lanthanum zirconium oxide (La2Zr2O7) [No. 12], Zr self-interstitial (Zr_i); r²SCAN with HSE06 band edges (remark: further charges may be stable); PL FWHM (300 K, hole capture, initial charge +3) 0.62 eV
calcium scandium tantalum oxide (Ca2ScTaO6) [No. 11], (010) face, top layer Ca2O2, then 2 O and, on the other side, top layer 2 O, then ScTa; r2SCAN; surface energy γ̄ (mean of top and bottom surfaces) 1.30 J m⁻²; occupied surface-state energy relative to the VBM 0.53 eV; mean tensile surface stress τ (in-plane average) 0.7 N/m
CsCl-type RhAl(100), top layer a half layer of Rh, then Al; r2SCAN; work function Φ 4.0 eV
Co2MnGe0.75Sn0.25 [Fm-3m], random alloy; r2SCAN; average nearest-neighbor distance d(Co–Ge) 2.47 Å; average nearest-neighbor distance d(Co–Sn) 2.55 Å
CuInSiS4 [No. 82], vacancy on the S sublattice (VS), under the most favorable growth conditions for the defect; r²SCAN with HSE06 band edges; ΔEf(q = +2) with the Fermi energy at the VBM 0.04 eV; ΔEf(q = +1) with the Fermi energy at the VBM 1.45 eV; ΔEf(q = 0) with the Fermi energy at the VBM 1.20 eV; ΔEf(q = -1) with the Fermi energy at the VBM 3.68 eV; ΔEf(q = -2) with the Fermi energy at the VBM 6.46 eV
USb2O6 [C2/m], (11-1) surface, ending in 2 O over O, from the bulk band edges; HSE06; conduction band minimum below the vacuum level 4.0 eV
ilmenite-type NiMnO3(10-14), top layer O, then 2 O, from the bulk band edges; r²SCAN+U; conduction band minimum below the vacuum level 5.1 eV
GeSb2Te4 [R3m], Ge on Sb's site, site 3a at 0 0 0.57, in the growth that favours it most; r²SCAN+rVV10 with HSE06 band edges (remark: Its formation energy is below zero at every Fermi level, so either the crystal takes up this defect in bulk, or a competing phase that would limit it isn't listed); ΔEf(q = 0) with the Fermi energy at the VBM -0.16 eV; ΔEf(q = -1) with the Fermi energy at the VBM -0.16 eV
Mg-Hf-Rh-In compound MgHfRhIn [No. 99], (001) face, top layer In, then Hf; r2SCAN; work function Φ 3.8 eV
bismuth tantalum oxide (Bi3TaO7) [No. 2], Ti atom occupying a Ta lattice site (TiTa), site 1a: 0 0 0; HSE06; double acceptor level (-/2-) above Ev 2.94 eV; double acceptor level (-/2-) below Ec 0.78 eV
Na2HfSi2O7 [P-1], P on Si's site, site 2i at 0.19 0.56 0.66, in the growth that favours it most; r²SCAN with HSE06 band edges; formation energy with the Fermi level at midgap -0.24 eV
NiSi64 [P-43m], (100) surface, ending in 8 Si over 8 Si, 8 Si, 8 Si, 8 Si, 8 Si and 8 Si, from the bulk band edges; HSE06; conduction band minimum below the vacuum level 4.4 eV
Ti-Au-Ga compound TiAuGa2 [No. 123], (100) face, top layer TiGa, then AuGa; r2SCAN; work function Φ 4.0 eV
cubic In2O3, Ge–Mo defect pair (GeIn–MoIn); r2SCAN; transition level (4+/3+) above Ev 0.84 eV
β-Si3N4, Mg–Mg defect pair (MgSi–MgSi); HSE06 (remark: the host may rearrange around Mg_Si–Mg_Si(-1)); binding energy Eb (Mg_Si[-] + Mg_Si[0] ⇌ (Mg_Si–Mg_Si)[-], positive = bound) 1.23 eV
Ba2CaBi2 [Cmc21], Co on Ca's site; r²SCAN+rVV10 with HSE06 band edges; donor level (+/0) above Ev 0.07 eV; donor level (+/0) below Ec 1.29 eV; acceptor level (0/-) above Ev 0.81 eV; acceptor level (0/-) below Ec 0.55 eV